Computed values

monoclinic ThNb2O7 [No. 12] was studied in DFT-r2SCAN, where its theoretical smallest valence-to-conduction band separation at the same k-point equals 2.44 eV.
Within r²SCAN+rVV10, F(i) in rhombohedral Pr3Th5As8 [No. 166] (remark: 4f moments left out) is found to have a F binding energy (one added atom) of 3.98 eV, a relaxation volume of one F interstitial of 7.3 Å³ and a change in total cell magnetisation on addition of one fluorine atom of 0.00 Bohr magnetons.
orthorhombic Pt2HfSi [No. 63] was studied in DFT-r2SCAN, where its modulus of rigidity (G) equals 88 GPa and its modulus of elasticity in tension equals 233 GPa.
Within r²SCAN+rVV10, monoclinic BiSbTe3 [No. 10] is found to have a net spin moment of 0.00 μB/atom.
A (0001)-oriented surface of hexagonal SrNi3B [No. 191] was studied in RPBE, where its DFT (RPBE) adsorption energy for H* equals -0.44 eV.
Within r²SCAN+rVV10, a (0001)-oriented surface of β-HfNI is found to have an electron affinity at the semilocal level of 4.11 eV and a semilocal ionization energy of 5.31 eV.
Within DFT-r2SCAN, monoclinic Sc2Zr3Ge4 [No. 14] is found to have a mass density of 6.13 g cm⁻³, an E_compound − E_competing phases of 24 meV atom⁻¹, a cohesive energy Ec of 5.42 eV per atom and a DOS at EF of 0.59 per eV per atom.
Within r²SCAN+D4, neutral V(Se) in rhombohedral GaGeSe [No. 166] (selenium-rich environment) is found to have a ΔEf of 3.48 eV.
K2TeBr2Cl4 [P21/c] was studied in r²SCAN+rVV10, where its net spin moment equals 0.00 μB/atom.
Within DFT-r2SCAN, rhombohedral Li8Pb3 [No. 166] is found to have a mass density of 5.41 g cm⁻³, an E_compound − E_competing phases of -2 meV atom⁻¹, a cohesive energy Ec of 2.31 eV per atom and a DOS at EF of 0.19 per eV per atom.
Within DFT-r2SCAN, a (10-10)-oriented surface of hexagonal BaPd5 [No. 191] is found to have a surface energy of 1.27 J/m2.
Within DFT-HSE06, trigonal BaSr2O3 [No. 164] is found to have a theoretical smallest valence-to-conduction band separation at the same k-point of 4.13 eV.
β-Ca2SiO4 was studied in DD-r²SCANH, where its theoretical energy band gap equals 8.47 eV.
cubic LiAgGa2 [No. 216] was studied in r²SCAN+rVV10, where its E_form equals -0.13 eV per atom.
Sr3AgSn3 [C2/m] was studied in DFT-r2SCAN, where its atomic volume equals 31.7 Å³/atom.
Within DFT-r2SCAN, tetragonal LaAsO4 [No. 88] is found to have a net spin moment of 0.00 μB/atom.